Computed values

crystal & symmetry & system & method & remark & result \\
\hline
gas-phase reaction HfCpCl3 + Si(OH)3(Si(OH)3) → Hf(Si(OH)3)CpCl2 + SiCl(OH)3 & - & second reactant: a molecular model of an oxygen vacancy, which is an Si-Si bond; surface modeled: silica & ωB97X-D3(BJ) & - & length of the reacting Hf–Cl bond in the first reactant 2.35 Å; Mayer bond order of the reacting Hf-Cl bond in the first reactant 1.10; q_Hirshfeld(Hf) in the first reactant 0.56 e; reacting Si–Si bond distance in reactant 2 2.32 Å; Mayer bond order of the reactive silicon–silicon bond in reactant 2 0.88; Hirshfeld charge of the reacting Si atom in the second reactant 0.42 e \\
pristine NiAl(110) & - & Ti atom (bonded to 4 O, and to Ni of the surface) of intact adsorbed Ti(OMe)4, coverage 1.08 × 10¹⁴ cm⁻² & r²SCAN ΔSCF on r²SCAN+rVV10 geometries & its lab check passed, but had no case like this; its calibration, in a metal, may not carry over; less sure for a transition metal in a compound & Fermi-referenced Ti 2p3/2 XPS binding energy calibrated to a single measured peak 455.56 eV \\
ClF₃ on the bare p(2×2)-reconstructed Ge(100) surface with buckled dimers & - & coverage 0.78 per nm², reacted: split into Cl (on Ge) and 3 × F (on Ge), 3 Cl-F bonds opened & r²SCAN+rVV10 & - & shortest bond length between an Cl atom of the adsorbate and an Ge atom of the surface 2.17 Å; shortest bond length between an F atom of the adsorbate and an Ge atom of the surface 1.75 Å \\
Ca–Bi pair (neutral atoms, isolated) & - & lowest-energy electronic solution found, head-on encounter, energy as E_CM & scalar-relativistic ωB97M-V & not checked against measurements; lacks spin-orbit coupling, which matters here & minimum interatomic separation R_min in a collision at 1 eV 2.322 Å; minimum interatomic separation R_min in a collision at 3 eV 2.122 Å; minimum interatomic separation R_min in a collision at 10 eV 1.820 Å; minimum interatomic separation R_min in a collision at 30 eV 1.519 Å; minimum interatomic separation R_min in a collision at 100 eV 1.190 Å \\
tetragonal copper dialuminide & No. 140 & Br hopping between interstitial positions, ∥ [001], fastest axis & r²SCAN+rVV10 + harmonic transition-state theory on rescaled r²SCAN geometries and vibrations & not checked against measurements; the small cell strains the interstitial, raising its energy; the small cell strains the saddle, raising its energy; the whole cell distorts at a saddle, so it may depend much on the cell's size; one saddle of the network is mostly a move of host atoms, with an assumed prefactor; one hop wasn't confirmed by a DFT saddle, so a barrier may be higher; most of the impurity would be trapped at vacancies, so a measured diffusivity would be lower & common logarithm of the diffusion constant in m² s⁻¹ at 100 °C -23.3; common logarithm of the diffusion constant in m² s⁻¹ at 400 °C -15.6; common logarithm of the diffusion constant in m² s⁻¹ at 800 °C -12.0; diffusion activation energy Q (from the slope of the Arrhenius plot at 400 °C) 1.29 eV; common logarithm of the diffusion frequency factor D₀ in m²/s at 400 °C -5.9 \\
product complex of the gas-phase ligand exchange SiH3N(CH3)2 + Al(C2H5)3 → SiH2(CH2CH3)(N(CH3)2) + AlH(C2H5)2 & - & multiplicity: singlet & PBE0-D3(BJ)//ωB97X-D3(BJ) & not checked against measurements & enthalpy relative to the separated reactants at 298 K -113.4 kJ/mol \\
the Σ79 (10 7 3)[-111] symmetric tilt grain boundary in bcc W & - & - & PBEsol with spin–orbit coupling + Landauer transport & the same calculation in r2SCAN missed its lab check & RA product 1.40 fΩ m²; mean electron reflection probability 52.1 %; area-normalised Landauer conductance, G/A 0.3710 ×10¹⁵ S/m² \\
bare TiN(100) & - & reaction ZrCl4 → ZrCl3* + Cl*, 1.16 nm² cell, gas at 10 Pa & transition-state theory on r²SCAN+rVV10 & this method missed its lab check on sticking probabilities; the product can fall back, so it assumes a further step that takes 1 s & log10 of the site-normalized net reaction rate in s⁻¹ at 150 °C, with competing channels neglected -15.7; log10 of the site-normalized net reaction rate in s⁻¹ at 250 °C, with competing channels neglected -12.5; log10 of the site-normalized net reaction rate in s⁻¹ at 350 °C, with competing channels neglected -10.3; log10 of the site-normalized net reaction rate in s⁻¹ at 450 °C, with competing channels neglected -8.7 \\
loss of one O atom from adsorbed CH₂C(O)CHN(CH₂)CH₂O to the Cu(111) surface, leaving CH₂N(CH₂)CHC(CH₂)O* and O* & - & - & RPBE//rev-vdW-DF2 & - & intrinsic activation energy of the surface step, from the adsorbed reactant 0.65 eV \\
a single Ru adatom at a B step (with a triangular microfacet) of Rh(111) & - & - & transition-state theory on r²SCAN+rVV10 with PBEsol's prefactor & this method missed its lab check on barriers; the adatom is metastable, as it's lower once it enters or rearranges the surface; functionals disagree on its spin; the slab's magnetism may be an artefact & k_edge per path for hopping along the step foot (T = 25 °C) 3.5 s⁻¹; k_edge per path for hopping along the step foot (T = 100 °C) 760 s⁻¹; k_edge per path for hopping along the step foot (T = 250 °C) 350000 s⁻¹; k_edge per path for hopping along the step foot (T = 400 °C) 1e+07 s⁻¹ \\
H interstitial near the amorphous Al₂O₃/amorphous InGa₃Zn₂O₈ interface & - & site in a-InGa₃Zn₂O₈ at 0.6 Å from interface no. 1, bound to 1 O in the +1 state and to 1 Zn in the -1 state, Fermi energy at the a-InGa₃Zn₂O₈ valence band edge, vs. H₂ molecules & r²SCAN & one site in one model; not checked against measurements & formation energy, charge state +1 -2.14 eV; formation energy, charge state 0 2.08 eV; formation energy, charge state -1 2.92 eV \\
gaseous Si(GeH3)Cl3⁻ & - & doublet, anion of: trichloro(germyl)silane & ωB97X-D3(BJ) & - & d(Si–Ge) 2.370 Å; shortest centre–ligand Si–Cl bond distance 2.117 Å; longest Si–Cl distance from the central atom to a ligand 2.273 Å; narrowest Cl–Si–Cl angle 97 deg; widest Cl–Si–Cl angle 160 deg; smallest ∠(Cl–Si–Ge) 95 deg \\